Simulation summary

formula, symmetry, system, method, remark, result, experiment
B2AsSb, R3m, using the B2PSb cell parameters, PET-OMAD-S (machine-learned potential), without LO-TO splitting, highest Γ-point phonon frequency 734 1/cm, -
LaY2Rh3C6, C2, -, r2SCAN, -, volume 13.9 A^3/atom, -
MgCdGe2P3As, P1, -, PBEsol, -, volume 22.7 A^3/atom, -
MgCdO2, R3m, +1.2% biaxial strain in the (0001) plane, r2SCAN, -, volume 14.2 A^3/atom, -
BeZnTe2, R3m, -1.2% biaxial strain in the (0001) plane, mBEEF, -, volume 25.1 A^3/atom, -
Zr3Mo3N4, R32, -, HSE06, -, lowest optical-branch frequency at the BZ center (negative for an imaginary mode) 152.8 1/cm, -
In4AlN5, I-4m2, -, vdW-DF2, -, calculated energy gap 0.00 eV, -
RbCaSbBr6, P312, -, HISS+SOC, -, volume 39.9 A^3/atom, -
Sc2GeO5, Cmc21, using the Sc2SiO5 cell parameters, rigid-ion Morse (force field), -, lowest optical-branch frequency at the BZ center (negative for an imaginary mode) 111.5 1/cm, -
ScAlCO, P63mc, -, HSE06, -, calculated energy gap 2.17 eV, -
TaSi, I41md, on the lattice of TaAs, PBEsol, -, calculated energy gap 0.00 eV, -
ScGaN2, Pmn21, -, r2SCAN, -, volume 12.9 A^3/atom, -
CsKSbF6, P3m1, -, r2SCAN, -, compression modulus 26 GPa, -
FrPtCl6, R-3m, -, PBEsol, -, elastic tensor component C33 27.98 GPa; elastic tensor component C44 2.40 GPa; highest zone-center phonon frequency of the computed cell 344.5 1/cm; Poisson's ratio ν_H in the Hill approximation 0.399; longitudinal wave velocity of the polycrystalline aggregate 1.904 km s⁻¹; polycrystalline shear wave velocity 0.781 km s⁻¹, -
Au2SnSb, R-3m, ε_biax = -1.5% in the (11-20) plane, optB88-vdW, -, volume 24.4 A^3/atom, -
MoAl, P4/nmm, -, HSE12s+SOC, -, mean density of states in a window of roughly ±0.2 eV centred on E_F 0.368 states/eV per atom; Fermi-surface average of v_F 5.714 10⁵ m/s, -
ZrFe4Au, F-43m, -, PBEsol, -, mean density of states in a window of roughly ±0.2 eV centred on E_F 1.041 states/eV per atom; spin polarisation of the electronic states near the Fermi level -47.43 %; polycrystalline shear modulus in the Voigt-Reuss-Hill approximation 96.04 GPa; E_VRH 244.4 GPa; elastic tensor component C11 277.7 GPa; elastic tensor component C44 114.4 GPa, -
Au2CuSn, Pm, -, PBEsol, doubtful, Fermi-surface average of v_F 8.510 10⁵ m/s, -
CaAgSCl, R-3m, -, PET-OMat-S+D3(BJ) (machine-learned potential), -, compression modulus 33 GPa, -
LaRh2B2O, I4/mmm, -, MACE-MPA-0 (machine-learned potential), -, polycrystalline shear modulus in the Voigt-Reuss-Hill approximation 80.14 GPa; E_VRH 211.1 GPa; elastic tensor component C11 292.6 GPa; elastic tensor component C12 177.8 GPa; elastic tensor component C13 129.3 GPa; elastic tensor component C33 282.7 GPa, -
Bi2STeF2, P3m1, -, rVV10, -, enthalpy of formation -1.27 eV/atom, -
CdZn3SSe3, Cm, -, HSE06, -, enthalpy of formation -0.85 eV/atom, -
Zr2VAl3, R-3m, uniaxial [0001] strain of -2.4%, PBEsol, -, volume 17.1 A^3/atom, -
AgGaSeTe, I212121, -, PBEsol, -, "lowest optical-branch frequency at the BZ center (negative for an imaginary mode) 22.84 1/cm; average lattice thermal conductivity at 300 K 1.225 W/m-K; isotopically pure lattice thermal conductivity κ_pure at 300 K, averaged over x, y and z 1.231 W/m-K", -
PbZn4Te2Se3, Cm, -, r2SCAN, -, unit-cell parameter a 21.47 Å; lattice constant b 4.224 Å; cell parameter along the c axis 6.162 Å; density ρ 5.818 g/cm³; average nearest-neighbour interatomic distance 2.535 Å; conventional-cell β 101.1 deg, -
antiperovskite Mn4N, -, -, PBEsol+SOC, -, mean density of states in a window of roughly ±0.4 eV centred on E_F 1.248 states/eV per atom; maximum spin magnetic moment on a single atom 3.651 Bohr magnetons; maximum magnitude of the site-projected orbital moment 0.003 Bohr magnetons, "ordered moment 3.53 μB (antiperovskite, powder, for Mn, 300 K, corner site Mn(I), neutron diffraction)"
Zr3Pd4Bi2As2, I-42m, -, r2SCAN, -, density ρ 8.601 g/cm³; average nearest-neighbour interatomic distance 2.661 Å; unit-cell parameter a 6.427 Å; cell parameter along the c axis 11.85 Å; average nearest-neighbor distance around As (CN = 4) 2.685 Å; average nearest-neighbor distance around Bi (CN = 4) 2.753 Å, -
RbAgPo, P4/nmm, -, PBEsol, -, volume 33.8 A^3/atom, -
Au4H4SeS3, Cm, ε_biax = -0.8% in the (100) plane, rVV10, -, calculated smallest direct gap 1.766 eV, -
Ni5PtCo2, I4/mmm, -, HSE06, doubtful: the cell isn't fully relaxed, enthalpy of formation -0.24 eV/atom, -
Ti3S5Se, P3m1, -, HISS, -, calculated smallest direct gap 1.785 eV, -
KNaZn2As2, P-3m1, -, r2SCAN, -, density ρ 3.993 g/cm³; average nearest-neighbour interatomic distance 2.727 Å; unit-cell parameter a 4.183 Å; cell parameter along the c axis 9.405 Å; As-site bond length averaged over the 3 nearest neighbours 2.416 Å, -